DFT results

Compound, Space group, System, Functional, Result, lab value
NaZn2InTe4, "I-42m, no. 121", -, HSEsol, static dielectric constant 10, -
PrP3O9·5H2O, "P-1, no. 2", -, r2SCAN+rVV10, bulk modulus 43 GPa, -
Ba2Mg6Si3, "P-62m, no. 189", -, DFT (r2SCAN), density 2.94 g/cm³; energy above competing phases 49 meV/atom; cohesive energy 2.85 eV/atom; states at Fermi level 0.39 per eV per atom, -
CaBi2O6, "P-31m, no. 162", -, a fit to the RPA's screening (on r2SCAN's bands), inverse range of the screening 1.35 Å⁻¹, -
BaAg3Cd2, "P6/mmm, no. 191", -, DFT (r2SCAN), density 7.86 g/cm³; energy above competing phases 3 meV/atom; states at Fermi level 0.39 per eV per atom, -
CaHg3, P63/mmc, -, DFT (r2SCAN), magnetic moment 0.0 μB per atom, -
LaRh6Ge4, P-6m2, -, DFT (r2SCAN), "phonon-limited resistivity at 300 K along the best direction in r2SCAN, with any correction for spin-orbit coupling 22.96 μΩ cm", -
Sr3Al3N5, P-1, "temperature: 300, mass of: Sr, mass: 40.1", "Boltzmann equation in r2SCAN, with Sr's mass set to 40.1", "mean lattice thermal conductivity at 300 K by the Boltzmann equation in r2SCAN, with one element's mass changed 7.32 W/(m K); lattice thermal conductivity in its best direction at 300 K by the Boltzmann equation in r2SCAN, with one element's mass changed 8.81 W/(m K); lattice thermal conductivity in its worst direction at 300 K by the Boltzmann equation in r2SCAN, with one element's mass changed 6.47 W/(m K); ratio of the best direction's lattice thermal conductivity to the worst's at 300 K by the Boltzmann equation in r2SCAN, with one element's mass changed 1.36; mean lattice thermal conductivity with one isotope of each element at 300 K by the Boltzmann equation in r2SCAN, with one element's mass changed 7.33 W/(m K); mean width of the phonons, as a share of their frequency, at 300 K by the Boltzmann equation in r2SCAN, with one element's mass changed 1.20 %", -
SrHg2Se2S, "Cmc2_1, no. 36", -, r2SCAN+rVV10, volume 26 Å³ per atom, -
alpha-germanium telluride, -, -, rev-vdW-DF2, density 6.03 g/cm³; energy above competing phases -52 meV/atom, density = 6.14 g/cm³
pyrochlore Y2Pt2O7, -, "gap: HSE06, wavelength: 275, thickness: 500", r2SCAN with independent particles and HSE06's gap, spread of the onset of absorption between polarisations 0.00 eV; absorption coefficient at 275 nm 7.02 per μm; limiting solar efficiency of a film 500 nm thick 0.4 %; electronic permittivity by independent particles 5.47; Abbe number 21.2, -
zinc-blende BePo, F-43m, -, "PBEsol, with the gap widened to HSE06's", electronic permittivity with the gap widened to HSE06's 8.3; static permittivity with the gap widened to HSE06's 9.5, -
ZrBi, "Cmcm, no. 63", -, "Meep, on r2SCAN", wire-grid extinction ratio at 365 nm 37.3 dB; wire-grid transmittance at 365 nm 63 %, -
Hf3CuSi3, "C2/m, no. 12", (113) surface plane, DFT (r2SCAN), surface energy 1.8 J/m², -
TiNbB2, "Amm2, no. 38", -, anisotropic Eliashberg theory in PBEsol, superconducting temperature by anisotropic Eliashberg theory 0.0 K, -
Pd2Al, "Pnma, no. 62", -, DFT (r2SCAN), volume 14 Å³ per atom, -
ThMnCo4, "Cmmm, no. 65", (131) surface plane, DFT (r2SCAN), surface energy 1.9 J/m², -
CaGd2Te4, "P2/m, no. 10", -, DFT (r2SCAN), density 5.78 g/cm³; energy above competing phases 14 meV/atom; cohesive energy 4.46 eV/atom, -
TmMg3Au2, "P2_1/c, no. 14", non-spin-polarized, DFT (r2SCAN), formation energy -0.6 eV per atom, -
La3Mn4Sn4, "Immm, no. 71", (011) surface plane, DFT (r2SCAN), work function 3.1 eV, -
Ba2TeF2, "I4/mmm, no. 139", -, "a photodiode's simulation (drift-diffusion, with HSE06's gap and AMSET on r2SCAN's bands)", photodiode bandwidth 0.70 GHz; bandwidth-efficiency product 0.70 GHz; saturation current density 56.1 A/cm²; quantum efficiency at 193 nm 100 %, -
K2MgGeTe4, "I-42m, no. 121", -, r2SCAN+rVV10, computed Kane energy of the transition across the least direct gap 0.00 eV, -
KAg3Al2, "Cmcm, no. 63", -, DFT (r2SCAN), density 5.17 g/cm³; energy above competing phases -28 meV/atom; cohesive energy 2.89 eV/atom; states at Fermi level 0.23 per eV per atom, -
TiV(PO4)2, "C2/m, no. 12", -, r2SCAN+U, density 3.63 g/cm³; energy above competing phases -1 meV/atom, -